First-principles data

Cu3AsSeS3 (Cm) was studied in r²SCAN, where its fraction of incident sunlight absorbed by an opaque specimen equals 66 %, its VLT (10 nm film) equals 49 %, its hyperbolic bandwidth equals 0.00 eV and its interband ε2 averaged over 800–2500 nm equals 12.
Within r2SCAN+rVV10, C15H11Br2CuN2O (P-1) is found to have a 2p orbital population per N atom (occupied states) of 3.2, a VBM-referenced center of mass of the occupied N 2p partial DOS of -6.32 eV, a 1s orbital population per H atom (occupied states) of 0.7, a VBM-referenced center of mass of the occupied H 1s partial DOS of -6.78 eV, a 3d orbital population per Cu atom (occupied states) of 9.7 and a VBM-referenced center of mass of the occupied Cu 3d partial DOS of -1.28 eV.
Within r²SCAN, Ca3Ce2NpN6 (C2/m) is found to have an electron DOS effective mass of 8.7 m₀, an effective density of states in the conduction band at 300 K of 6.4e+20 cm⁻³, a gap to the next-higher conduction band in the same spin channel of 0.00 eV, an exchange splitting between the conduction band minima of the two spin channels of 0.08 eV, a hole effective mass of 7.3 m₀ and a mh* (DOS) of 7.6 m₀.
Within r²SCAN, Y4AlGe3 (Pmm2) is found to have a resistivity × MFP, worst axis of 70.3 ×10⁻¹⁶ Ω m².
YSc6S8 (Fm-3m) was studied in r²SCAN, where its N(EF) equals 0.38 per eV per atom.
Within r2SCAN+rVV10 shifted to the HSE06 gap, cadmium(II) selenide (Pmmn) is found to have a calculated E_onset − Eg of 0.11 eV, a direct-transition absorption onset at α = 10 × 10⁴ cm⁻¹ of 2.80 eV, a 589 nm absorption coefficient due to k-conserving transitions of 5.1 per μm and an ideal solar cell efficiency for a 0.5 μm thick absorber with direct absorption only of 26.9 %.
Within r²SCAN, Ca13In14 (C2/m) is found to have a N(EF) of 0.46 per eV per atom.
Rb2KCeCl8 (P-1) was studied in r2SCAN+rVV10, where its hull distance equals 72 meV per atom, its cohesive energy Ec equals 3.56 eV atom⁻¹ and its crystallographic density Dx equals 2.87 g/cm³.
Sr(OH)I·4H2O (P-1) was studied in r2SCAN+rVV10, where its CB effective mass mn* within the layers equals 0.38 m₀, its electron DOS effective mass equals 0.41 m₀, its effective density of states in the conduction band at 300 K equals 6.7e+18 cm⁻³, its spacing of the two lowest CBs equals 1.64 eV, its hole effective mass equals 2.0 m₀ and its hole mass mh along the layers equals 1.4 m₀.
Within r²SCAN, Y3Pt7Cu2 (R-3m) is found to have a shear modulus μ of 57.4 GPa, an elastic modulus of 155 GPa, a Poisson's coefficient ν of 0.35, a crystallographic density Dx of 13.8 g/cm³, a modulus of hydrostatic compression of 176 GPa and a universal anisotropic index of 0.91.
Na6HgO4 (P63mc) was studied in r²SCAN, where its hull distance equals 102 meV per atom, its cohesive energy Ec equals 2.85 eV atom⁻¹, its crystallographic density Dx equals 4.18 g/cm³ and its formation energy with SOC equals -1.191 eV atom⁻¹.
manganese perrhenate (C2/m) was studied in r2SCAN+U+rVV10, where its principal component of the electric field gradient at the manganese site equals 1.29 ×10²¹ V/m², its EFG asymmetry (Mn) equals 0.06, its abs(CQ) for Mn equals 10.3 MHz, its highest Mn NQR frequency equals 3.09 MHz, its principal component of the electric field gradient at the rhenium site equals -11.0 ×10²¹ V/m² and its EFG asymmetry (Re) equals 0.85.
EuGdSe2 (R-3m) was studied in r2SCAN+rVV10, where its bare plasma frequency ωpl equals 3.97 eV, its Fermi velocity vF (rms) equals 6.17 ×10⁵ m/s, its product of electrical resistivity ρ and carrier mean free path λ equals 20.0 ×10⁻¹⁶ Ω m², its smallest intraband plasma frequency equals 3.34 eV, its ħω_p (max) equals 4.26 eV and its figure of merit ρλ along the optimal transport axis equals 17.8 ×10⁻¹⁶ Ω m².
Tm3Ir3Ga8 (Immm) was studied in r²SCAN, where its bare plasma frequency ωpl equals 2.98 eV, its Fermi velocity vF (rms) equals 3.70 ×10⁵ m/s, its product of electrical resistivity ρ and carrier mean free path λ equals 22.7 ×10⁻¹⁶ Ω m², its smallest intraband plasma frequency equals 2.24 eV, its ħω_p (max) equals 3.38 eV and its figure of merit ρλ along the optimal transport axis equals 17.6 ×10⁻¹⁶ Ω m².
Within r²SCAN, Ag2TeS (P21) is found to have an electron effective mass along b of 0.28 m₀, an electron effective mass at 21° from [101] of 0.37 m₀ and an electron effective mass at 19° from [10−1] of 0.59 m₀.
Within r2SCAN+rVV10 shifted to the HSE06 gap, Rb3HSe (Pm-3m) is found to have a RI (long-wavelength limit) of 1.88, an optical dielectric constant of 3.55, a refractive index n (λ = 589 nm) of 1.97, a νd of 13, a direct-transition absorption onset at α = 1 × 10⁴ cm⁻¹ of 3.43 eV and a calculated E_onset − Eg of 0.02 eV.